Relaxed structures from a DFT study of interstitial O near the interface of amorphous SiO2 on amorphous InGaZnO4 (model 2)

They can include metastable forms and reference structures, such as a clean host or a free molecule. Learned potentials proposed many of the starting structures, and made any amorphous part.

A periodic cell (Ga20In20O151Si35Zn20), relaxed in r2SCAN:
246
Lattice="11 0 0 0 11 0 0 0 26.7144" pbc="T T T"
O 4.784 3.251 0
In 0.008 9.052 0.086
O 7.014 1.517 0.229
In 8.515 5.968 0.24
O 3.487 9.077 0.167
Zn 9.049 1.188 0.277
Zn 10.729 3.564 0.616
O 7.271 4.03 0.586
O 6.663 6.933 0.721
O 6.852 9.526 0.868
Zn 5.921 0.207 1.002
O 9.756 10.551 1.021
Ga 2.544 10.539 1.127
Zn 2.655 7.573 1.253
O 9.69 7.781 1.276
Zn 2.364 2.563 1.732
O 3.939 6.243 1.698
O 4.246 0.056 1.797
O 9.571 2.445 1.835
O 1.421 9.196 1.833
O 1.033 4.089 2.024
O 1.64 0.862 2.188
O 9.119 5.34 2.18
In 8.47 9.254 2.284
Zn 10.69 6.617 2.449
Zn 10.583 0.731 2.474
In 7.888 3.449 2.6
In 5.708 6.647 2.591
O 3.534 3.332 2.984
O 1.484 6.858 2.962
In 2.816 5.244 3.194
O 6.606 2.009 3.383
O 7.461 7.642 3.445
Ga 4.572 10.27 3.466
O 8.941 10.83 3.555
O 6.745 5.072 3.656
Ga 1.638 8.612 3.658
O 3.539 8.764 3.705
O 6.377 10.194 3.744
In 0.027 3.605 3.772
Ga 8.474 5.986 3.902
Zn 4.819 2.401 4.032
Zn 1.924 0.852 4.295
O 0.159 1.646 4.269
O 9.137 4.086 4.444
O 4.428 6.257 4.417
O 3.87 0.628 4.5
Ga 7.361 0.677 4.453
O 10.04 6.784 4.472
O 0.921 10.028 4.635
O 1.519 4.645 5.076
Zn 6.885 8.683 5.11
Zn 10.086 0.1 5.167
Ga 5.713 5.143 5.341
Ga 3.718 7.715 5.456
O 4.554 3.644 5.608
O 1.795 7.783 5.555
O 8.637 1.353 5.667
O 5.034 9.011 5.959
Ga 2.746 3.622 6.127
In 0.243 6.33 6.138
O 6.659 6.734 6.11
O 8.306 9.571 6.094
O 6.182 0.96 6.229
O 2.348 1.803 6.274
In 9.038 3.254 6.44
O 7.029 4.227 6.413
In 4.311 0.067 6.513
Ga 1.085 9.48 6.474
O 10.977 10.967 6.947
O 3.989 6.662 7.025
O 9.545 5.313 7.141
Zn 7.863 0.393 7.299
Zn 6.144 2.687 7.264
Ga 7.728 5.793 7.324
O 2.692 9.884 7.258
Ga 0.883 1.483 7.416
O 10.886 3.021 7.446
O 10.861 8.314 7.442
Zn 5.577 7.746 7.483
Ga 9.041 8.835 7.573
O 2.789 4.112 7.891
O 8.031 2.275 8.139
O 1.066 6.094 8.185
Ga 2.971 5.951 8.354
O 8.185 7.407 8.359
O 4.422 0.618 8.578
Zn 0.033 4.492 8.712
O 8.365 10.124 8.779
Zn 3.336 2.5 8.851
O 5.392 3.061 8.997
O 5.411 8.733 9.044
O 1.669 1.419 9.083
O 7.179 5.243 9.066
Ga 0.654 7.811 9.222
In 3.537 9.712 9.166
O 2.569 7.746 9.535
Ga 8.592 2.696 9.817
O 4.155 5.744 9.805
Ga 8.706 6.166 9.811
Ga 5.644 4.64 9.914
O 0.49 9.569 10.02
Zn 9.823 10.569 10.014
O 9.953 1.502 10.164
O 9.477 4.379 10.16
O 10.322 7.058 10.23
In 7.031 8.938 10.284
In 5.264 1.339 10.423
Ga 0.687 1.986 10.504
O 3.671 2.632 10.835
O 1.029 3.815 10.799
O 3.484 10.594 11.047
O 7.342 2.149 11.099
Ga 3.687 7.078 11.115
O 7.871 7.113 11.174
O 6.085 10.614 11.293
O 8.722 9.728 11.512
Ga 2.727 3.915 11.64
O 5.894 4.73 11.745
In 1.559 10.112 11.72
Zn 10.566 4.668 11.908
O 5.291 7.856 11.851
O 0.904 1.098 12.084
O 2.966 5.684 12.219
In 9.647 7.938 12.241
O 2.695 8.263 12.259
In 7.618 0.389 12.424
Zn 6.916 3.383 12.671
In 4.385 9.635 12.739
O 10.767 6.294 12.848
In 6.674 6.405 12.762
Zn 1.452 7.048 13.155
O 0.301 9.057 13.28
O 2.575 3.417 13.411
O 6.166 1.824 13.464
O 8.068 4.729 13.533
O 10.335 3.463 13.592
O 8.978 0.688 13.834
O 8.153 7.563 13.821
O 2.441 10.487 13.779
In 0.94 2.094 13.874
In 3.445 5.081 14.245
O 5.577 10.467 14.176
O 5.265 6.217 14.399
Si 1.137 9.85 14.462
Si 9.17 4.087 14.569
Si 5.595 0.983 14.739
O 0.169 0.065 14.972
O 2.153 6.508 15.063
Si 9.53 10.948 15.125
O 4.153 1.555 15.229
O 8.998 9.45 15.327
O 8.307 2.991 15.399
Si 8.157 8.084 15.351
O 4.011 8.244 15.588
O 1.617 2.458 15.72
Si 5.284 7.244 15.69
O 1.424 8.918 15.742
O 9.843 4.993 15.759
O 6.586 8.157 15.778
O 6.599 1.113 16.016
Si 2.51 7.77 16.037
Si 3.143 2.422 16.126
O 3.818 4.011 16.143
O 9.19 0.746 16.476
Si 7.988 1.816 16.456
O 8.814 7.193 16.508
O 5.064 6.24 16.944
Si 9.388 5.811 17.091
Si 4.658 4.742 17.39
O 2.542 7.52 17.617
O 3.154 1.971 17.663
O 5.953 3.864 17.656
O 8.259 5.022 17.941
O 7.98 2.371 17.966
O 10.546 6.185 18.159
O 0.734 0.816 18.423
Si 7.37 3.774 18.445
O 3.738 4.785 18.689
Si 2.014 1.796 18.791
Si 2.575 7.928 19.185
O 1.407 3.212 19.276
O 9.855 9.81 19.282
O 2.993 9.465 19.455
Si 10.852 0.081 19.586
Si 10.849 6.568 19.716
O 1.128 7.55 19.769
O 2.897 1.097 19.958
O 7.185 3.725 20.03
O 3.656 7.047 19.977
Si 3.833 5.464 20.168
O 9.931 1.161 20.392
O 9.689 7.455 20.438
O 0.132 5.174 20.51
Si 2.567 10.622 20.522
Si 9.291 9.014 20.629
O 0.97 10.525 20.634
Si 1.267 4.022 20.674
O 5.272 5.304 20.817
O 2.667 4.765 21.032
O 7.7 9.075 21.003
Si 6.518 4.428 21.325
Si 9.408 0.61 21.835
O 0.992 2.91 21.816
O 9.835 9.996 21.864
O 7.786 0.555 21.954
O 7.619 5.374 21.976
O 3.215 10.522 21.969
O 5.913 3.301 22.309
Si 7.244 10.031 22.267
O 5.653 9.907 22.372
O 10.057 1.538 22.98
Si 4.396 10.661 23.041
Si 0.467 2.315 23.216
O 4.886 1.153 23.407
O 9.621 5.025 23.392
Si 8.206 5.9 23.402
O 8.877 7.397 23.354
Si 5.33 2.679 23.659
O 7.845 9.717 23.749
O 1.402 1.273 24.06
O 3.972 3.408 24.223
O 6.703 6.146 24.237
O 0.459 3.525 24.272
O 0.935 6.049 24.296
Si 8.878 8.637 24.385
O 3.829 9.981 24.386
Si 10.754 4.949 24.503
O 6.473 2.848 24.809
O 3.211 7.398 24.824
O 10.29 9.17 24.883
O 7.77 5.39 25.004
Si 2.052 6.415 25.405
Si 3.968 8.726 25.384
O 5.561 8.467 25.466
Si 1.225 1.314 25.685
Si 3.485 3.578 25.753
O 8.139 8.084 25.768
O 2.754 5.006 25.936
O 10.215 4.971 26.066
O 10.803 1.871 26.235
O 2.405 2.404 26.287
O 1.537 10.85 26.288
Si 6.398 2.98 26.43
Si 6.721 8.284 26.531
O 1.293 7.184 26.612

A periodic cell (Ga20In20O151Si35Zn20), relaxed in r2SCAN:
246
Lattice="11 0 0 0 11 0 0 0 26.7144" pbc="T T T"
In 0.002 9.018 0.075
O 3.385 9.066 0.133
O 6.945 1.391 0.168
Zn 9.004 1.146 0.259
In 8.58 5.9 0.288
O 7.341 3.914 0.519
Zn 10.731 3.489 0.657
O 6.734 6.779 0.69
Zn 5.88 10.901 0.738
O 6.763 9.237 0.836
O 9.725 10.506 0.973
Ga 2.518 10.53 1.127
Zn 2.65 7.561 1.256
O 9.724 7.711 1.274
O 4.257 0.028 1.718
Zn 2.372 2.544 1.744
O 3.972 6.262 1.687
O 9.543 2.368 1.816
O 1.395 9.184 1.842
O 1.031 4.055 2.033
O 1.627 0.852 2.187
O 9.16 5.267 2.208
In 8.407 9.205 2.18
Zn 10.554 0.681 2.473
Zn 10.719 6.6 2.483
In 7.899 3.416 2.601
In 5.755 6.671 2.557
O 3.566 3.333 2.956
O 1.523 6.842 2.966
In 2.869 5.244 3.195
O 6.628 2.011 3.418
O 7.496 7.609 3.449
Ga 4.588 10.286 3.402
O 8.949 10.76 3.516
O 6.76 5.054 3.639
Ga 1.656 8.605 3.66
O 3.551 8.781 3.705
O 6.38 10.165 3.739
In 0.059 3.591 3.808
Ga 8.492 5.95 3.912
Zn 4.834 2.39 4.022
Zn 1.922 0.832 4.294
O 0.153 1.621 4.271
Ga 7.39 0.637 4.407
O 4.459 6.263 4.407
O 3.877 0.622 4.466
O 9.153 4.051 4.455
O 10.068 6.738 4.476
O 0.925 10.013 4.641
O 1.548 4.635 5.08
Zn 6.904 8.668 5.098
Zn 10.082 0.041 5.156
Ga 5.737 5.134 5.325
Ga 3.743 7.714 5.45
O 4.569 3.642 5.593
O 1.815 7.775 5.555
O 8.641 1.305 5.651
O 5.058 8.997 5.971
Ga 2.77 3.607 6.128
In 0.27 6.32 6.145
O 6.679 6.717 6.11
O 8.331 9.548 6.09
O 6.182 0.95 6.24
O 2.364 1.787 6.272
In 9.038 3.212 6.43
O 7.043 4.211 6.412
In 4.319 0.053 6.492
Ga 1.1 9.469 6.479
O 10.987 10.951 6.949
O 4 6.659 7.027
O 9.564 5.291 7.146
Zn 7.852 0.367 7.285
Zn 6.147 2.673 7.261
Ga 7.745 5.772 7.325
O 2.707 9.88 7.258
Ga 0.894 1.467 7.411
O 10.894 3.003 7.429
O 10.88 8.302 7.449
Zn 5.595 7.735 7.487
Ga 9.058 8.821 7.576
O 2.812 4.1 7.89
O 8.041 2.255 8.136
O 1.083 6.084 8.194
Ga 2.986 5.937 8.352
O 8.203 7.39 8.354
O 4.429 0.615 8.577
Zn 10.998 4.498 8.674
O 8.373 10.111 8.78
Zn 3.344 2.486 8.852
O 5.407 3.059 9
O 1.67 1.418 9.086
O 7.188 5.237 9.073
O 5.425 8.725 9.053
Ga 0.667 7.808 9.232
In 3.554 9.713 9.166
O 2.58 7.754 9.547
Ga 8.596 2.697 9.812
O 4.16 5.745 9.812
Ga 8.711 6.171 9.815
Ga 5.649 4.639 9.918
O 0.494 9.566 10.034
Zn 9.833 10.574 10.007
O 9.956 1.505 10.172
O 9.487 4.38 10.155
O 10.331 7.057 10.238
In 7.04 8.953 10.293
In 5.275 1.34 10.419
Ga 0.691 1.994 10.506
O 3.684 2.635 10.836
O 1.039 3.813 10.827
O 7.35 2.16 11.103
Ga 3.693 7.089 11.119
O 3.496 10.595 11.053
O 7.881 7.127 11.177
O 6.098 10.626 11.314
O 8.732 9.747 11.52
Ga 2.743 3.92 11.642
In 1.569 10.12 11.729
O 5.896 4.744 11.752
Zn 10.579 4.684 11.904
O 5.296 7.867 11.864
O 0.909 1.105 12.089
O 2.971 5.693 12.223
In 9.659 7.954 12.241
O 2.704 8.274 12.277
In 7.643 0.41 12.431
Zn 6.918 3.396 12.672
In 6.684 6.421 12.766
In 4.4 9.652 12.751
O 10.771 6.306 12.856
Zn 1.46 7.052 13.156
O 0.296 9.077 13.29
O 2.607 3.42 13.416
O 6.185 1.839 13.485
O 8.072 4.749 13.531
O 10.336 3.481 13.606
O 8.159 7.597 13.828
O 2.436 10.504 13.792
O 8.987 0.752 13.852
In 0.95 2.115 13.868
In 3.468 5.091 14.243
O 5.59 10.481 14.202
O 5.279 6.229 14.411
Si 1.131 9.867 14.474
Si 9.171 4.115 14.573
Si 5.609 1 14.757
O 0.165 0.081 15.002
Si 9.523 0.007 15.147
O 2.166 6.508 15.065
O 4.154 1.555 15.233
O 8.953 9.521 15.335
O 8.294 3.051 15.435
Si 8.161 8.128 15.353
O 4.019 8.244 15.615
O 1.626 2.499 15.714
Si 5.295 7.247 15.707
O 1.427 8.922 15.745
O 9.846 5.035 15.752
O 6.596 8.16 15.803
Si 2.511 7.771 16.038
O 6.594 1.167 16.052
Si 3.152 2.439 16.119
O 3.872 4.009 16.147
O 9.187 0.812 16.5
Si 7.979 1.88 16.497
O 8.868 7.262 16.504
O 5.092 6.237 16.96
Si 9.384 5.855 17.075
Si 4.637 4.762 17.426
O 2.526 7.506 17.619
O 3.137 1.993 17.659
O 5.897 3.902 17.872
O 8.211 5.096 17.896
O 7.965 2.449 18.011
O 10.535 6.178 18.169
O 0.707 0.821 18.401
Si 7.385 3.859 18.517
O 3.62 4.851 18.652
Si 1.98 1.813 18.765
Si 2.553 7.936 19.178
O 1.358 3.224 19.255
O 9.835 9.804 19.27
O 2.963 9.479 19.409
Si 10.831 0.081 19.566
Si 10.832 6.571 19.72
O 1.108 7.553 19.773
O 2.862 1.121 19.935
O 3.627 7.069 20.004
O 7.355 3.917 20.132
Si 3.771 5.477 20.148
O 9.905 1.163 20.365
O 9.664 7.452 20.444
O 0.093 5.176 20.529
Si 2.552 10.637 20.48
Si 9.268 9.018 20.621
O 0.955 10.533 20.614
Si 1.23 4.016 20.662
O 5.225 5.257 20.749
O 2.625 4.767 21.027
O 7.682 9.069 21.018
Si 6.471 4.474 21.373
Si 9.378 0.614 21.808
O 0.967 2.889 21.792
O 9.822 10.007 21.842
O 7.754 0.558 21.919
O 3.249 10.529 21.897
O 7.32 5.526 22.25
O 5.894 3.275 22.28
Si 7.236 10.034 22.284
O 5.653 9.867 22.441
O 10.026 1.54 22.956
Si 4.368 10.643 23.032
Si 0.45 2.286 23.192
O 8.861 7.471 23.339
O 4.885 1.127 23.405
Si 8.272 5.985 23.445
O 9.548 5.004 23.494
Si 5.328 2.652 23.645
O 7.902 9.781 23.751
O 1.379 1.253 24.042
O 3.974 3.389 24.205
O 0.442 3.512 24.229
O 0.919 6.03 24.303
O 3.675 9.987 24.327
Si 8.944 8.718 24.4
Si 10.765 4.918 24.543
O 6.485 2.846 24.778
O 3.22 7.38 24.814
O 10.405 9.182 24.816
O 6.49 6.758 24.908
O 7.585 5.741 24.955
Si 2.062 6.398 25.402
Si 3.899 8.765 25.356
O 5.504 8.728 25.467
Si 1.202 1.3 25.673
Si 3.487 3.55 25.74
O 8.278 8.22 25.814
O 2.762 4.983 25.913
O 10.218 4.916 26.087
O 10.774 1.862 26.2
O 2.389 2.392 26.263
Si 6.705 8.004 26.28
O 1.506 10.848 26.292
Si 6.396 2.887 26.412
O 1.293 7.146 26.61
O 4.79 3.212 26.689

A periodic cell (Ga20In20O151Si35Zn20), relaxed in r2SCAN:
246
Lattice="11 0 0 0 11 0 0 0 26.7144" pbc="T T T"
O 3.435 9.074 0.105
In 10.972 9.132 0.126
Zn 9.19 1.265 0.305
In 8.537 6.148 0.442
O 7.24 4.293 0.619
O 7.396 1.656 0.749
Zn 10.771 3.723 0.69
O 6.845 9.628 0.69
O 6.642 7.053 0.839
Zn 6.074 0.438 1.049
Ga 2.614 10.587 1.097
O 9.838 10.612 1.064
Zn 2.588 7.575 1.196
O 9.615 7.883 1.326
O 4.354 0.042 1.724
O 3.878 6.291 1.704
Zn 2.45 2.614 1.767
O 1.462 9.261 1.806
O 9.748 2.583 1.986
O 1.137 4.131 2.047
O 1.741 0.909 2.187
O 9.234 5.346 2.244
In 8.323 9.342 2.301
In 7.76 3.196 2.365
Zn 10.658 0.734 2.51
In 5.656 6.619 2.647
Zn 10.599 6.786 2.625
O 3.688 3.422 2.913
O 1.446 6.922 2.939
In 2.764 5.263 3.198
Ga 4.628 10.271 3.406
O 6.589 1.999 3.547
O 7.447 7.591 3.455
O 6.72 4.995 3.616
Ga 1.695 8.654 3.631
O 8.955 10.858 3.568
In 10.928 3.584 3.682
O 3.587 8.771 3.691
O 6.436 10.158 3.699
Ga 8.449 5.846 3.933
Zn 4.794 2.406 4.073
Zn 1.966 0.86 4.316
O 0.205 1.646 4.278
O 4.409 6.226 4.438
O 3.913 0.599 4.483
Ga 7.382 0.645 4.526
O 9.137 4.088 4.528
O 9.954 6.795 4.56
O 0.959 10.038 4.626
O 1.51 4.638 5.057
Zn 6.913 8.607 5.108
Zn 10.128 0.108 5.163
Ga 5.724 5.083 5.32
Ga 3.725 7.702 5.466
O 1.804 7.774 5.54
O 4.538 3.624 5.648
O 8.679 1.314 5.726
O 5.064 8.977 5.951
Ga 2.718 3.621 6.127
In 0.24 6.302 6.137
O 6.653 6.68 6.11
O 8.296 9.544 6.093
O 6.214 0.904 6.257
O 2.362 1.788 6.272
O 7.028 4.188 6.425
In 4.341 0.017 6.499
In 9.052 3.23 6.465
Ga 1.102 9.45 6.461
O 0.003 10.935 6.947
O 3.979 6.667 7.045
O 9.549 5.289 7.216
O 2.713 9.852 7.244
Zn 7.891 0.372 7.337
Zn 6.148 2.651 7.27
Ga 7.721 5.754 7.331
Ga 0.899 1.456 7.414
O 10.868 8.293 7.439
O 10.897 2.988 7.476
Zn 5.592 7.714 7.483
Ga 9.046 8.802 7.555
O 2.769 4.091 7.898
O 8.027 2.259 8.164
O 1.07 6.084 8.187
Ga 2.968 5.926 8.354
O 8.17 7.391 8.357
O 4.426 0.595 8.566
Zn 0.024 4.484 8.709
Zn 3.338 2.476 8.837
O 8.387 10.091 8.781
O 5.386 3.036 9
O 5.418 8.714 9.038
O 1.677 1.383 9.086
O 7.169 5.224 9.079
Ga 0.656 7.793 9.216
In 3.545 9.69 9.154
O 2.571 7.735 9.548
Ga 8.593 2.687 9.833
O 4.14 5.712 9.813
Ga 8.708 6.148 9.799
Ga 5.634 4.615 9.916
O 0.496 9.549 10.019
Zn 9.838 10.554 10.01
O 9.949 1.486 10.181
O 9.472 4.366 10.18
O 10.324 7.04 10.229
In 7.049 8.921 10.26
In 5.254 1.312 10.417
Ga 0.689 1.973 10.492
O 3.663 2.608 10.832
O 1.028 3.799 10.802
O 3.493 10.577 11.037
O 7.337 2.137 11.108
Ga 3.677 7.064 11.108
O 7.875 7.099 11.166
O 6.092 10.591 11.284
O 8.729 9.715 11.509
Ga 2.729 3.899 11.629
In 1.568 10.102 11.709
O 5.873 4.71 11.753
O 5.284 7.83 11.841
Zn 10.568 4.663 11.902
O 0.908 1.084 12.075
O 2.944 5.674 12.213
In 9.649 7.923 12.227
O 2.697 8.252 12.269
In 7.626 0.377 12.403
Zn 6.899 3.365 12.674
In 6.671 6.391 12.742
In 4.396 9.614 12.718
O 10.762 6.281 12.859
Zn 1.445 7.043 13.152
O 0.298 9.047 13.27
O 2.587 3.401 13.406
O 6.145 1.802 13.46
O 8.061 4.716 13.527
O 10.335 3.45 13.589
O 8.961 0.681 13.836
O 8.144 7.553 13.809
O 2.439 10.484 13.77
In 0.947 2.084 13.856
In 3.444 5.081 14.223
O 5.568 10.436 14.172
O 5.261 6.217 14.387
Si 1.136 9.844 14.446
Si 9.166 4.074 14.555
Si 5.583 0.952 14.728
O 0.165 0.057 14.96
O 2.158 6.496 15.081
Si 9.53 10.935 15.113
O 4.144 1.51 15.246
Si 8.148 8.078 15.335
O 9.001 9.436 15.321
O 8.297 2.981 15.387
O 4.01 8.243 15.589
O 1.611 2.443 15.712
Si 5.28 7.242 15.675
O 1.418 8.914 15.73
O 9.837 4.977 15.754
O 6.581 8.156 15.773
O 6.595 1.086 16.002
Si 2.508 7.774 16.033
Si 3.137 2.407 16.112
O 3.836 3.987 16.106
Si 7.982 1.793 16.427
O 9.191 0.732 16.467
O 8.797 7.182 16.496
O 5.066 6.228 16.929
Si 9.37 5.802 17.073
Si 4.626 4.74 17.364
O 2.538 7.568 17.624
O 3.132 1.997 17.667
O 5.901 3.864 17.725
O 7.955 2.351 17.936
O 8.24 5.006 17.921
O 10.517 6.196 18.153
O 0.707 0.829 18.413
Si 7.361 3.752 18.42
O 3.621 4.818 18.603
Si 1.981 1.818 18.778
Si 2.567 7.952 19.193
O 1.34 3.225 19.259
O 9.818 9.847 19.279
O 2.988 9.479 19.511
Si 10.827 0.106 19.579
Si 10.819 6.596 19.7
O 1.117 7.55 19.768
O 2.85 1.126 19.964
O 7.234 3.668 20.017
O 3.651 7.051 19.968
Si 3.758 5.456 20.091
O 9.926 1.188 20.407
O 9.669 7.492 20.432
O 0.056 5.2 20.516
Si 2.533 10.654 20.545
Si 1.198 4.047 20.646
Si 9.261 9.05 20.622
O 0.935 10.53 20.627
O 5.198 5.178 20.69
O 2.596 4.797 20.987
O 7.67 9.117 20.991
Si 6.499 4.429 21.224
O 7.535 5.584 21.698
Si 9.406 0.631 21.848
O 0.928 2.961 21.807
O 9.805 10.011 21.876
O 7.785 0.598 21.965
O 3.149 10.595 22.014
Si 7.207 10.086 22.242
O 5.611 10.017 22.282
O 6.032 3.382 22.351
O 10.054 1.544 23.006
Si 4.385 10.755 23.022
Si 8.05 6.01 23.15
Si 0.408 2.415 23.225
O 8.741 7.456 23.259
O 4.867 1.258 23.358
Si 5.301 2.774 23.647
O 9.161 4.989 23.681
O 7.74 9.729 23.747
O 6.618 5.78 23.983
O 1.431 1.494 24.085
O 3.923 3.552 24.092
O 0.254 3.691 24.187
O 0.534 6.27 24.226
Si 8.777 8.653 24.382
O 3.946 10.071 24.404
Si 10.506 5.049 24.562
O 2.95 7.597 24.631
O 6.345 2.932 24.905
O 10.174 9.165 24.913
Si 1.777 6.633 25.224
Si 3.897 8.749 25.322
O 6.897 5.499 25.377
O 5.438 8.24 25.436
Si 3.377 3.885 25.587
O 2.441 5.186 25.623
Si 1.324 1.493 25.719
O 8.013 7.959 25.684
Si 6.278 4.08 26.063
O 10.081 5.069 26.139
O 1.647 0.018 26.261
O 10.908 2.043 26.288
O 2.519 2.608 26.251
O 4.706 4.107 26.501
O 1.162 7.327 26.542
Si 6.623 8.294 26.512

A periodic cell (Ga20In20O151Si35Zn20), relaxed in r2SCAN:
246
Lattice="11 0 0 0 11 0 0 0 26.7144" pbc="T T T"
Si 6.947 8.578 0.011
O 3.467 8.933 0.034
In 8.244 5.839 0.061
In 0.07 9.04 0.101
O 7.023 1.51 0.217
Zn 9.025 1.097 0.282
Zn 10.658 3.51 0.598
O 7.144 4.023 0.554
O 6.646 7.169 0.76
O 7.174 9.738 1.104
Ga 2.663 10.478 1.071
O 9.899 10.564 1.072
Zn 2.689 7.487 1.188
O 9.84 7.836 1.376
Zn 6.17 0.396 1.523
Zn 2.341 2.581 1.669
O 3.987 6.189 1.697
O 9.523 2.407 1.807
O 1.546 9.15 1.803
O 4.351 10.874 1.794
O 0.975 4.09 1.985
O 9.017 5.359 2.046
O 1.747 0.835 2.139
Zn 10.762 6.429 2.263
Zn 10.685 0.768 2.413
In 8.711 9.196 2.451
In 7.866 3.435 2.553
In 5.728 6.686 2.604
O 1.506 6.796 2.931
O 3.505 3.299 2.967
O 6.57 1.864 3.222
In 2.868 5.233 3.214
O 7.494 7.618 3.507
Ga 4.554 10.189 3.506
O 6.739 5.041 3.627
Ga 1.636 8.552 3.618
O 8.943 10.856 3.612
O 3.54 8.689 3.745
In 0.059 3.624 3.791
Ga 8.507 5.968 3.82
O 6.354 10.172 3.823
Zn 4.8 2.362 4.001
Zn 1.955 0.805 4.219
O 0.212 1.644 4.202
O 9.128 4.057 4.376
O 4.447 6.246 4.432
O 10.095 6.694 4.408
O 3.875 0.599 4.491
Ga 7.349 0.644 4.489
O 0.933 9.995 4.588
Zn 10.122 0.177 5.144
O 1.548 4.625 5.075
Zn 6.869 8.655 5.153
Ga 5.735 5.128 5.322
Ga 3.706 7.698 5.478
O 4.574 3.618 5.569
O 1.777 7.761 5.554
O 8.628 1.385 5.66
O 5.011 9.007 5.996
Ga 2.772 3.601 6.122
In 0.24 6.326 6.123
O 6.628 6.726 6.139
O 8.266 9.585 6.132
O 6.175 0.975 6.218
O 2.378 1.785 6.284
In 9.034 3.272 6.423
O 7.037 4.222 6.407
Ga 1.08 9.472 6.439
In 4.296 0.072 6.517
O 10.986 10.977 6.905
O 3.964 6.659 7.042
O 9.537 5.31 7.125
Zn 7.872 0.398 7.302
Zn 6.151 2.687 7.272
Ga 7.721 5.798 7.328
O 2.669 9.889 7.261
Ga 0.898 1.481 7.407
O 10.896 3.022 7.408
O 10.854 8.324 7.439
Zn 5.55 7.735 7.513
Ga 9.037 8.844 7.589
O 2.805 4.104 7.882
O 8.036 2.277 8.137
O 1.05 6.087 8.183
Ga 2.949 5.939 8.363
O 8.19 7.403 8.36
O 4.422 0.612 8.583
Zn 0.002 4.491 8.687
O 8.362 10.129 8.802
Zn 3.334 2.495 8.851
O 5.394 3.059 9
O 1.661 1.421 9.083
O 7.17 5.246 9.069
O 5.394 8.725 9.075
Ga 0.643 7.818 9.22
In 3.519 9.712 9.168
O 2.554 7.746 9.543
Ga 8.582 2.699 9.82
O 4.139 5.742 9.813
Ga 8.697 6.175 9.817
Ga 5.633 4.643 9.916
O 0.483 9.576 10.028
Zn 9.816 10.576 10.039
O 9.473 4.384 10.149
O 9.948 1.51 10.164
O 10.313 7.069 10.235
In 7.021 8.952 10.302
In 5.258 1.337 10.43
Ga 0.683 1.99 10.505
O 3.667 2.635 10.833
O 1.026 3.816 10.808
O 7.335 2.152 11.105
Ga 3.68 7.086 11.121
O 3.478 10.595 11.055
O 7.863 7.124 11.18
O 6.079 10.622 11.319
O 8.713 9.741 11.534
Ga 2.725 3.92 11.638
O 5.88 4.739 11.748
In 1.553 10.113 11.732
Zn 10.562 4.676 11.902
O 5.281 7.861 11.871
O 0.895 1.1 12.086
O 2.959 5.688 12.224
In 9.642 7.947 12.249
O 2.688 8.269 12.271
In 7.615 0.4 12.45
Zn 6.901 3.39 12.67
O 10.758 6.298 12.848
In 6.669 6.414 12.769
In 4.381 9.645 12.755
Zn 1.449 7.04 13.153
O 0.282 9.068 13.29
O 2.583 3.412 13.407
O 6.16 1.836 13.482
O 8.06 4.743 13.516
O 10.321 3.473 13.593
O 8.988 0.748 13.842
O 8.145 7.585 13.83
O 2.423 10.492 13.792
In 0.929 2.106 13.868
In 3.456 5.072 14.244
O 5.589 10.474 14.195
O 5.268 6.21 14.411
Si 1.118 9.854 14.477
Si 9.154 4.106 14.562
Si 5.591 0.993 14.757
O 0.153 0.067 15.004
O 2.151 6.494 15.049
Si 9.51 0.001 15.143
O 4.13 1.532 15.226
O 8.926 9.52 15.325
O 8.274 3.038 15.415
Si 8.15 8.118 15.357
O 4.008 8.225 15.61
O 1.609 2.489 15.71
O 9.827 5.025 15.739
Si 5.282 7.226 15.71
O 1.418 8.905 15.742
O 6.586 8.136 15.81
O 6.577 1.164 16.048
Si 2.498 7.75 16.032
Si 3.134 2.42 16.118
O 3.86 3.985 16.138
O 9.172 0.808 16.493
Si 7.965 1.877 16.489
O 8.878 7.262 16.499
O 5.072 6.214 16.959
Si 9.369 5.842 17.067
Si 4.615 4.739 17.426
O 2.508 7.464 17.605
O 3.121 1.968 17.653
O 5.874 3.881 17.878
O 8.173 5.096 17.865
O 7.957 2.451 17.998
O 10.523 6.133 18.162
O 0.703 0.778 18.393
Si 7.368 3.857 18.513
O 3.577 4.824 18.633
Si 1.971 1.772 18.765
Si 2.538 7.894 19.166
O 1.344 3.175 19.266
O 9.835 9.758 19.254
O 2.951 9.439 19.375
Si 10.829 0.034 19.559
Si 10.821 6.524 19.714
O 1.095 7.51 19.761
O 2.864 1.076 19.924
O 3.612 7.032 19.994
O 7.362 3.912 20.122
Si 3.748 5.438 20.135
O 9.904 1.113 20.363
O 9.655 7.404 20.431
O 0.081 5.131 20.52
Si 2.554 10.588 20.461
Si 9.268 8.969 20.606
O 0.957 10.488 20.602
Si 1.215 3.975 20.669
O 5.205 5.2 20.704
O 2.61 4.731 21.025
O 7.685 9.018 21.004
Si 6.468 4.468 21.363
Si 9.383 0.555 21.804
O 0.957 2.859 21.809
O 9.832 9.95 21.825
O 7.763 0.498 21.927
O 3.264 10.456 21.867
O 7.267 5.553 22.225
O 5.902 3.252 22.261
Si 7.252 9.97 22.282
O 5.67 9.825 22.437
O 10.029 1.469 22.959
Si 4.378 10.601 23.004
Si 0.434 2.242 23.201
O 4.856 1.102 23.345
O 9.458 4.868 23.416
O 8.876 7.341 23.44
Si 8.173 5.87 23.526
Si 5.311 2.619 23.608
O 7.937 9.689 23.731
O 1.382 1.217 24.042
O 3.954 3.364 24.159
O 0.382 3.449 24.256
O 0.754 5.971 24.292
O 3.697 9.941 24.301
Si 8.953 8.63 24.419
Si 10.624 4.833 24.51
O 2.963 7.358 24.643
O 6.448 2.788 24.765
O 7.413 5.656 24.905
O 10.388 9.148 24.867
O 5.377 8.074 25.009
Si 3.815 8.621 25.211
Si 1.918 6.342 25.349
Si 1.218 1.26 25.672
Si 3.45 3.539 25.683
O 5.904 9.301 25.69
O 2.714 4.969 25.841
O 8.255 8.164 25.857
O 10.072 4.873 26.054
O 10.796 1.8 26.233
O 2.368 2.389 26.242
O 1.595 10.813 26.276
Si 6.347 2.915 26.384
O 1.244 7.07 26.626
O 4.734 3.196 26.654
